Crystal	Symmetry	Case	measured	Method	Remark	Result
Pb2O(SeO4)	C2/m	-	-	r2SCAN	-	bulk modulus B 43 GPa
Mg6MnS8	Fm-3m, #225	-	-	HSE06	-	ω_max(Γ) in HSE06 without LO-TO splitting 374 cm-1; HSE06 integrated intensity of the strongest infrared band 6214 km/mol per formula unit; volume-normalised total infrared band strength at the HSE06 level 26.57 km/mol per Å³; fraction of the total IR intensity in the strongest line (HSE06) 85 %; frequency ω of the mode with the highest IR intensity at the HSE06 level 265 cm-1
SrIrIn4 (101)	Pmma, #51	-	-	r2SCAN	-	vacuum work function 3.5 eV
Sc3Zn3N	Fd-3m, #227	-	-	r2SCAN	-	magnetization M 0.0 μ_B/atom
Zn5Te4S	Imm2	(100) surface	-	r2SCAN+rVV10	-	surface energy per unit area 0.4 J m⁻²
InAl2P3	Cmc21, #36	-	-	r2SCAN	-	computed VBM–CBM gap 2.1 eV
Sr2LaSi4	Immm, #71	-	-	r2SCAN	-	V/N 25 Å3/atom
Sr3Ni2O5	Immm, #71	-	-	r2SCAN	-	elastic shear modulus 76 GPa; modulus of elasticity 189 GPa
CuCdAuSiTe4	I-4, #82	-	-	derived from AMSET without the carriers' screening of phonons (r2SCAN's bands fitted to HSE06's, with spin-orbit coupling), and from the phonons' Boltzmann equation (r2SCAN+rVV10)	-	peak p-type ZT at 600 K with the lattice thermal conductivity scaled from 300 K 1.86
eta-Hf3N2	R-3m	-	-	Eliashberg theory (on r2SCAN's linear response, with PBEsol's spin-orbit correction)	-	γ (r2SCAN, with SOC correction if any) 3.76 mJ/(mol K²); r2SCAN superconducting critical temperature from the anisotropic Eliashberg equations with any spin–orbit coupling (SOC) correction applied 0.0 K; λ_ep 0.32; T_c (isotropic Migdal–Eliashberg) 0.0 K; electron–phonon coupling constant times mean square phonon energy (r2SCAN, including any spin–orbit correction) 428 meV²; ω_log (r2SCAN, with any SOC correction) 24.6 meV
CoRu3	Pm-3m, #221	-	-	r2SCAN	-	elastic shear modulus 185 GPa; modulus of elasticity 455 GPa
CsCl-type burnt lime (310)	-	-	CaO (Fm-3m): mean surface energy = 1.31 J/m² (296 K, total surface energy, heat of solution)	r2SCAN+rVV10	perhaps lowered by a distortion	surface energy per unit area 0.9 J m⁻²
Th6PdC4	Cmcm, #63	-	-	r2SCAN	-	formation energy per atom -0.5 eV atom⁻¹
Th3P4-type La3S4	-	-	-	r2SCAN	-	α²F-weighted log-average phonon energy from r2SCAN 11.7 meV; r2SCAN London penetration depth λ_L in the clean limit 151 nm; ξ_0 (clean limit, r2SCAN) 5 nm; Fermi-surface variation of the superconducting energy gap Δ calculated with r2SCAN 14 %; λ⟨ω²⟩ (r2SCAN) 360 meV²
CaMg2NiGe3	C2/m	(20-1) surface, no spin	-	r2SCAN	-	vacuum work function 3.0 eV
TbMn2Ge2	I4/mmm	(001) surface	-	r2SCAN	-	vacuum work function 3.1 eV
Mg4CdSe5	P3m1, #156	-	-	r2SCAN+rVV10	-	BTE-calculated LTC along the a axis at room temperature using r2SCAN 10.02 W/(m K); κ_ph(300 K) parallel to b from the Peierls–Boltzmann equation at the r²SCAN level 10.02 W/(m K); r2SCAN BTE lattice thermal conductivity along c at room temperature 3.68 W/(m K); Λ at κ_cum/κ_L = 0.5 (r2SCAN phonon BTE, 300 K) 51.4 nm; direction-averaged phonon thermal conductivity of the isotopically pure crystal at room temperature from the Boltzmann transport equation with r2SCAN 8.42 W/(m K); relative weight of four-phonon processes in the scattering of heat-conducting phonons at room temperature (r2SCAN Boltzmann transport) 17.6 %
Co3InSn2 (0001)	P6/mmm, #191	-	-	r2SCAN+rVV10	-	surface energy per unit area 1.4 J m⁻²
Hf2Sn	Pnma, #62	-	-	r2SCAN	-	magnetization M 0.0 μ_B/atom
Zn3Al2Te6	C2, #5	temperature: 900, bands: hse06, carriers: electrons, doping: 19	-	strained cells' stresses (r2SCAN+rVV10)	-	longitudinal elastic stiffness given to AMSET 73 GPa
potassium tellurate(VI)	P21/c, #14	-	-	G0W0 with the Bethe-Salpeter equation (from r2SCAN)	-	computed optical gap E_opt from G_0W_0 plus the Bethe-Salpeter equation 3.97 eV; lowest G₀W₀-BSE excitation energy at Q = 0 3.98 eV; first singlet exciton binding energy using G0W0 levels 1.25 eV
CaNi3(CO3)4	R32	-	-	HSE06	without scattering by spins	phonon thermal conductivity along a at room temperature from the BTE with HSE06 force constants 3.13 W/(m K); lattice thermal conductivity along the b axis at room temperature from the Boltzmann transport equation with HSE06 3.13 W/(m K); κ_L along c at room temperature (HSE06, phonon BTE) 4.07 W/(m K); mean lattice contribution to the thermal conductivity at room temperature with all elements monoisotopic (Boltzmann equation, HSE06) 3.47 W/(m K); lattice thermal conductivity along the most conductive direction at room temperature from the Boltzmann transport equation with HSE06 4.07 W/(m K)
Zn2TlSb2	I4cm, #108	-	-	r2SCAN	-	formation energy per atom 0.0 eV atom⁻¹
Ag2MgMnO4	P2/c	-	-	r2SCAN	-	formation energy per atom -1.7 eV atom⁻¹
Rh7Ir2 (0001)	P-3m1, #164	-	-	r2SCAN+rVV10	-	surface energy per unit area 2.7 J m⁻²
Mg3CdO4 (100)	Pmn21, #31	-	-	r2SCAN	-	surface energy per unit area 1.4 J m⁻²
1T-titanium(IV) selenide	-	-	-	r2SCAN	-	elastic shear modulus 19 GPa; modulus of elasticity 46 GPa
GeS2	Fdd2	-	GeS2 (phase not stated): formation enthalpy = -125.4 kJ/mol (298 K)	r2SCAN	-	formation energy per atom -0.4 eV atom⁻¹
MgCdSe2	Pmn21, #31	-	-	r2SCAN+rVV10	-	V/N 27 Å3/atom
CuMg3O4	I4/mmm, #139	-	-	r2SCAN	-	bulk modulus B 175 GPa
LiPaPd6	Fm-3m	-	-	r2SCAN	-	V/N 16 Å3/atom
Ti2Si2O7	C2/m, #12	-	-	harmonic phonons (r2SCAN, with PBEsol+U's Born charges)	-	r2SCAN frequency of the lowest optical mode at Γ (negative values denote imaginary frequencies) 122 cm-1; highest optical phonon frequency at the Gamma point calculated with r2SCAN without LO/TO splitting 1185 cm-1; lowest r2SCAN phonon frequency at zone-boundary points q = G/2 (negative if imaginary) 84 cm-1; phonon ω_min (r2SCAN, negative if imaginary, else 0) 0 cm-1; upper limit of the r2SCAN phonon spectrum 1250 cm-1; r²SCAN mean phonon frequency 478 cm-1